At the r2SCAN+rVV10 level, rhombohedral CaCd3Cl8 [R-3m, rhombohedral] shows an in-plane electron effective mass m*ab of 0.39 m_0 and an electron effective mass along the c axis of 0.47 m_0.
At the r²SCAN level, Na2CuAuF8 [P-1] shows a [1−10]-direction electron mass of 3.4 m_0.
According to r2SCAN+rVV10, CsK2Na3Cl6 [C2/m] has an effective electron mass in the b direction of 0.42 m_0, a me* (8° from a*) of 0.44 m_0 and an electron effective mass me* at 8° from c of 0.45 m_0.
According to r2SCAN+rVV10, MoTe2 [P-6m2] has an in-plane electron effective mass m*ab of 0.59 m_0 and an electron effective mass along the c axis of 0.74 m_0.